Computed values

Formula  System  Method  Remark  Result
added hydrogen atom in amorphous Ta36Si14N50  in one cell, at the highest saddle of the easiest endless path, with nearby atoms Si 1.56, Ta 1.81, Ta 1.84 Å away, without zero-point energy  RPBE on rescaled r²SCAN geometries  not checked against measurements; for H in metallic glasses such barriers are mostly above the measured ones; a learned potential made the glass  activation energy of permeation (per atom, from H2 gas) 1.55 eV; activation energy of diffusion 2.12 eV
added carbon atom in amorphous Ta4N5  in one cell, at the highest saddle of the easiest endless path, with nearby atoms N 1.44, Ta 2.03, Ta 2.16, Ta 2.26, Ta 2.44 Å away, without zero-point energy  RPBE on rescaled r²SCAN geometries  not checked against measurements; for H in metallic glasses such barriers are mostly above the measured ones; a learned potential made the glass  activation energy of permeation (per atom, from diamond) 2.94 eV
added nitrogen atom in amorphous Ti42Si8N50  in one cell, at the highest saddle of the easiest endless path, with nearby atoms Ti 1.89, Ti 1.99, Si 2.21 Å away, without zero-point energy  RPBE on rescaled r²SCAN geometries  not checked against measurements; exchange with the host's own atoms wasn't searched, and may be easier; for H in metallic glasses such barriers are mostly above the measured ones; a learned potential made the glass  activation energy of permeation (per atom, from N2 gas) 1.71 eV
added hydrogen atom in amorphous Ti35Si22N43  no ZPVE, mean of per-cell values  r²SCAN  not checked against measurements; for H in metallic glasses such barriers are mostly above the measured ones; a learned potential made the glass  activation energy of permeation (per atom, from H2 gas) 1.07 eV; activation energy of diffusion 1.45 eV
added nitrogen atom in amorphous TaN  no ZPVE, mean of per-cell values  RPBE on rescaled r²SCAN geometries  not checked against measurements; exchange with the host's own atoms wasn't searched, and may be easier; for H in metallic glasses such barriers are mostly above the measured ones; a learned potential made the glass  activation energy of permeation (per atom, from N2 gas) 1.63 eV
added oxygen atom in amorphous Ta4N  in one cell, at the highest saddle of the easiest endless path, with nearby atoms Ta 2.02, Ta 2.05, Ta 2.08, Ta 2.09 Å away, without zero-point energy  r²SCAN  not checked against measurements; for H in metallic glasses such barriers are mostly above the measured ones; a learned potential made the glass  activation energy of permeation (per atom, from triplet O2 gas) -2.56 eV
an extra O atom in amorphous Ti37Al27C36  in one cell, at the highest saddle of the easiest endless path, with nearby atoms Al 1.80, Al 1.87, Ti 1.96, Ti 2.46 Å away, without zero-point energy  r²SCAN  not checked against measurements; for H in metallic glasses such barriers are mostly above the measured ones; a learned potential made the glass  activation energy of permeation (per atom, from triplet O2 gas) -3.36 eV
an extra H atom in amorphous Pd80Si20  mean over cells, without zero-point energy  RPBE on rescaled r²SCAN geometries  the same calculation in r2SCAN missed its lab check on diffusion barriers; for H in metallic glasses such barriers are mostly above the measured ones; a learned potential made the glass  activation energy of permeation (per atom, from H2 gas) 0.32 eV; activation energy of diffusion 0.31 eV
added nitrogen atom in amorphous WN  in one cell, at the highest saddle of the easiest endless path, with nearby atoms N 1.75, W 1.86, W 1.93 Å away, without zero-point energy  r²SCAN  not checked against measurements; exchange with the host's own atoms wasn't searched, and may be easier; for H in metallic glasses such barriers are mostly above the measured ones; a learned potential made the glass  activation energy of permeation (per atom, from N2 gas) 2.10 eV; activation energy of diffusion 2.67 eV
added oxygen atom in amorphous Ta50C25N25  single supercell, highest TS on the easiest percolation path, d(Ta) = 1.92, 2.01, 2.09 Å, w/o ZPE  r²SCAN  not checked against measurements; a saddle's energy may be too low, if the glass itself settled; for H in metallic glasses such barriers are mostly above the measured ones; a learned potential made the glass  activation energy of permeation (per atom, from triplet O2 gas) -1.12 eV; activation energy of diffusion 2.53 eV
an extra H atom in amorphous Ti42Si8N50  in one cell, at the highest saddle of the easiest endless path, with nearby atoms N 1.51, Ti 1.88, Si 1.94 Å away, without zero-point energy  PBEsol on rescaled r²SCAN geometries  not checked against measurements; for H in metallic glasses such barriers are mostly above the measured ones; a learned potential made the glass  activation energy of permeation (per atom, from H2 gas) 0.62 eV
added chlorine atom in amorphous Ru50Ta50  in one cell, at the highest saddle of the easiest endless path, with nearby atoms Ru 2.24, Ta 2.32, Ta 2.36, Ta 2.37, Ru 2.68, Ta 2.92 Å away, without zero-point energy  r²SCAN  not checked against measurements; an unconverged hop may be higher; for H in metallic glasses such barriers are mostly above the measured ones; a learned potential made the glass  activation energy of permeation (per atom, from Cl2 gas) 2.90 eV
an extra F atom in amorphous Ti35Si22N43  in one cell, at the highest saddle of the easiest endless path, with nearby atoms Si 1.76, Ti 1.98, N 2.30 Å away, without zero-point energy  PBEsol on rescaled r²SCAN geometries  not checked against measurements; for H in metallic glasses such barriers are mostly above the measured ones; a learned potential made the glass  activation energy of permeation (per atom, from F2 gas) -1.80 eV
added fluorine atom in amorphous Mo2C  in one cell, at the highest saddle of the easiest endless path, with nearby atoms Mo 2.04, Mo 2.12, Mo 2.28, C 2.30, Mo 2.50, Mo 2.58 Å away, without zero-point energy  RPBE on rescaled r²SCAN geometries  not checked against measurements; for H in metallic glasses such barriers are mostly above the measured ones; a learned potential made the glass  activation energy of permeation (per atom, from F2 gas) 0.69 eV
added nitrogen atom in amorphous W2N  no ZPVE, mean of per-cell values  PBEsol on rescaled r²SCAN geometries  not checked against measurements; the glass itself settled at a saddle, which makes this unsure; leaves out a cell with no converged saddle; exchange with the host's own atoms wasn't searched, and may be easier; for H in metallic glasses such barriers are mostly above the measured ones; a learned potential made the glass  activation energy of permeation (per atom, from N2 gas) 0.87 eV
added fluorine atom in amorphous Ti35Al15N50  in one cell, at the highest saddle of the easiest endless path, with nearby atoms Ti 1.91, Al 1.93, Ti 2.41 Å away, without zero-point energy  RPBE on rescaled r²SCAN geometries  not checked against measurements; the glass itself settled at a saddle, which makes this unsure; for H in metallic glasses such barriers are mostly above the measured ones; a learned potential made the glass  activation energy of permeation (per atom, from F2 gas) -2.02 eV; activation energy of diffusion 2.35 eV
added chlorine atom in amorphous Ta2N  in one cell, at the highest saddle of the easiest endless path, with nearby atoms Ta 2.37, Ta 2.37, Ta 2.37, Ta 2.38, Ta 2.63, Ta 2.78 Å away, without zero-point energy  PBEsol on rescaled r²SCAN geometries  not checked against measurements; a cell of the glass isn't fully settled; for H in metallic glasses such barriers are mostly above the measured ones; a learned potential made the glass  activation energy of permeation (per atom, from Cl2 gas) 2.54 eV; activation energy of diffusion 3.39 eV
added chlorine atom in amorphous Ta36Si14N50  no ZPVE, mean of per-cell values  PBEsol on rescaled r²SCAN geometries  not checked against measurements; leaves out a cell with no converged saddle; for H in metallic glasses such barriers are mostly above the measured ones; a learned potential made the glass  activation energy of permeation (per atom, from Cl2 gas) 3.57 eV
added hydrogen atom in amorphous Ti37Al27C36  in one cell, at the highest saddle of the easiest endless path, with nearby atoms Al 1.69, Ti 1.86, Al 2.01 Å away, without zero-point energy  r²SCAN  not checked against measurements; for H in metallic glasses such barriers are mostly above the measured ones; a learned potential made the glass  activation energy of permeation (per atom, from H2 gas) 0.41 eV; activation energy of diffusion 1.03 eV
added oxygen atom in amorphous W2C  single supercell, highest TS on the easiest percolation path, d(W) = 1.91, 1.93, 1.96 Å, w/o ZPE  PBEsol on rescaled r²SCAN geometries  not checked against measurements; for H in metallic glasses such barriers are mostly above the measured ones; a learned potential made the glass  activation energy of permeation (per atom, from triplet O2 gas) 0.69 eV; activation energy of diffusion 3.10 eV
added fluorine atom in amorphous Ru50Ta50  in one cell, at the highest saddle of the easiest endless path, with nearby atoms Ta 2.08, Ta 2.08, Ta 2.17, Ta 2.57, Ta 2.63 Å away, without zero-point energy  r²SCAN  not checked against measurements; for H in metallic glasses such barriers are mostly above the measured ones; a learned potential made the glass  activation energy of permeation (per atom, from F2 gas) -0.36 eV; activation energy of diffusion 1.65 eV
an extra H atom in amorphous Ta4N5  in one cell, at the highest saddle of the easiest endless path, with nearby atoms Ta 1.72, Ta 1.80, Ta 2.00 Å away, without zero-point energy  r²SCAN  not checked against measurements; for H in metallic glasses such barriers are mostly above the measured ones; a learned potential made the glass  activation energy of permeation (per atom, from H2 gas) 1.29 eV; activation energy of diffusion 1.61 eV
added hydrogen atom in amorphous Ta2N  in one cell, at the highest saddle of the easiest endless path, with nearby atoms Ta 2.04, Ta 2.05, N 2.09, N 2.14, Ta 2.22, Ta 2.27, Ta 2.46 Å away, without zero-point energy  PBEsol on rescaled r²SCAN geometries  not checked against measurements; for H in metallic glasses such barriers are mostly above the measured ones; a learned potential made the glass  activation energy of permeation (per atom, from H2 gas) 0.21 eV; activation energy of diffusion 0.77 eV
added oxygen atom in amorphous Ta2N  single supercell, highest TS on the easiest percolation path, d(Ta) = 1.98, 1.99, 2.20 Å, w/o ZPE  PBEsol on rescaled r²SCAN geometries  not checked against measurements; for H in metallic glasses such barriers are mostly above the measured ones; a learned potential made the glass  activation energy of permeation (per atom, from triplet O2 gas) -2.25 eV
added nitrogen atom in amorphous WSi2  in one cell, at the highest saddle of the easiest endless path, with nearby atoms Si 1.79, Si 1.85, Si 1.99, W 2.35 Å away, without zero-point energy  RPBE on rescaled r²SCAN geometries  not checked against measurements; for H in metallic glasses such barriers are mostly above the measured ones; a learned potential made the glass  activation energy of permeation (per atom, from N2 gas) 1.50 eV; activation energy of diffusion 1.58 eV
added oxygen atom in amorphous W2N  no ZPVE, mean of per-cell values  PBEsol on rescaled r²SCAN geometries  not checked against measurements; a cell of the glass isn't fully settled; one hop may have a higher saddle; for H in metallic glasses such barriers are mostly above the measured ones; a learned potential made the glass  activation energy of permeation (per atom, from triplet O2 gas) -0.46 eV; activation energy of diffusion 2.59 eV
added hydrogen atom in amorphous TaN  single supercell, highest TS on the easiest percolation path, d(Ta) = 1.82, 1.83, 1.85 Å, w/o ZPE  RPBE on rescaled r²SCAN geometries  not checked against measurements; for H in metallic glasses such barriers are mostly above the measured ones; a learned potential made the glass  activation energy of permeation (per atom, from H2 gas) 0.80 eV; activation energy of diffusion 0.89 eV